DFT results

## LaAgMg3In2 (P-4m2)
PET-OMAD-S (machine-learned potential) results
shear modulus (Hill average): 28.41 GPa
Young's modulus (Hill average): 71.47 GPa
highest zone-centre vibration of the computed cell: 235.1 cm⁻¹
energy of mixing from LaAgIn5 and LaAgMg5 in the P4/mmm structure: -95.72 meV/atom
Poisson's ratio (Hill average): 0.258
longitudinal speed of sound in a polycrystal: 4.034 km/s

## AgCu2SbTe4 (I-42m, no. 121), under 4 GPa
PBEsol results
volume: 26.9 Å³ per atom